Calculated properties

Task: estimate the DD-PBE0 on HSE06 geometries result for the complex formed by a S-for-C substitution and a vanadium-for-Si substitution in 4H-SiC in P6_3mc, hexagonal (4H polytype, charge 0, spin 3/2, on the quasi-cubic site of C and the quasi-cubic site of Si, about Cs symmetry, nucleus: V with 4 C at 2.02 to 2.49 Å and 1 S at 2.30 Å, part of the defect and with the most spin).
Answer: net spin on the atom (in its Voronoi cell) 2.151 electrons

Q: What does DD-PBE0 on HSE06 geometries give for La on Hf's site next to Nb on Hf's site in monoclinic HfO2 in P21/c (charge +1, spin 1/2, about C1 symmetry, nucleus: Hf with 7 O at 2.02 to 2.22 Å, 2.22 Å from the atom with the most spin)?
A: The net spin on the atom (in its Voronoi cell) is -0.004 electrons.